Within DFT (r2SCAN), C_i in rhombohedral lanthanum aluminum oxide (R-3c) is found to have a distance from the C atom to its nearest neighbour, O (charge +4) of 1.28 Å, a distance from the C atom to its nearest neighbour, O (charge +3) of 1.36 Å, a distance from the C atom to its nearest neighbour, O (charge +2) of 1.43 Å, a distance from the C atom to its nearest neighbour, O (charge +1) of 1.41 Å, a distance from the C atom to its nearest neighbour, O (charge 0) of 1.28 Å and a distance from the C atom to its nearest neighbour, O (charge -1) of 1.36 Å. C on O's site in β-Ga2O3 (C2/m) (on the 4i site with 3 Ga neighbours at a mean 1.87 Å) was studied in hybrid DFT (HSE06), where its distance from the C atom to its nearest neighbour, O (charge +6) equals 1.25 Å and its displacement of the C atom from the lattice site (charge +6) equals 1.56 Å. Within hybrid DFT (HSE06), C on Sn's site in Zn2SnO4 (P4122) (remark: this charge state isn't settled) is found to have a distance from the C atom to its nearest neighbour, O (charge 0) of 1.27 Å and a displacement of the C atom from the lattice site (charge 0) of 1.20 Å.